SiSn [No. 225]
functional: r²SCAN
mean atomic volume: 22.1 Å3/atom

TaNbW₂S₈, two-dimensional (2D) nanosheet
functional: r²SCAN
density of states N(E) averaged over approximately EF ± 0.4 eV: 0.394 states/eV per atom

Cs2Rb [Fmmm], neutral Cs vacancy, 27-atom cell
functional: GGA-PBEsol
mean outward displacement of first-shell atoms from the defect site: -0.065 angstrom
max. displacement of host atoms: 0.153 angstrom

(11-20)-oriented Y₃AlN₄ surface [No. 166], 6.7 Å thick
functional: GGA-PBEsol
ionization potential: 3.05 eV

cinnabar (HgS) [P3221], N substituting for S, 1 in 12
functional: PBE+D3(BJ)
a: 4.156 angstrom
lattice parameter c: 9.452 angstrom
average of the 2 shortest interatomic distances from the doping site: 2.112 angstrom
atomic volume change ΔΩ/Ω0: -1.202 %

(010)-oriented SnGe₂Se₃ surface [No. 8], 8.0 Å thick
functional: HSEsol
calculated smallest valence-to-conduction band gap at the same k-point: 1.342 eV

BaEuSi₄ [No. 164], neutral C interstitial defect (Cᵢ), 24 atoms/cell
functional: GGA-PBE
density of states N(E) averaged over approximately EF ± 0.4 eV: 0.744 states/eV per atom
DOS spin polarization near EF: 45.69 %
total magnetic moment per cell: 27.11 Bohr magnetons
highest spin moment of any atom: 6.661 Bohr magnetons

V₂SiN₂S₂ [No. 187], biaxially strained by -2.4% in the ordered crystal's own (0001) plane
functional: GGA-PBEsol
calculated HOMO-LUMO gap: 0.000 eV